Computed values

Calculations on a neutral Lu_Sc center in a sheet of ScLuS2Br2 (36-atom simulation cell) with DFT-HSE06 yield a calculated largest spacing between adjacent energy levels near the Fermi level of 3.459 eV and a calculated gap between the highest occupied and lowest unoccupied levels of 3.459 eV.
Calculations on a Mn_Cu center in stannite-type SnCdCu2Te4 (Mn doping level: 10%) with DFT-HSE06 yield a calculated largest spacing between adjacent energy levels near the Fermi level of 0.394 eV, a net spin magnetisation per cell of 4.001 μ_B and a largest atomic spin magnetic moment of 4.439 μ_B.
With DFT-HSE06, we obtain for Al4Ga3BN8 in Cm, monoclinic a calculated largest spacing between adjacent energy levels near the Fermi level of 4.282 eV and a calculated gap between the highest occupied and lowest unoccupied levels of 4.282 eV.
Calculations on Pb substituting for Au in K3NaAu2Sb2 in Pm (1 in 8) with DFT-HSE06 yield a calculated largest spacing between adjacent energy levels near the Fermi level of 0.405 eV and a calculated gap between the highest occupied and lowest unoccupied levels of 0.000 eV.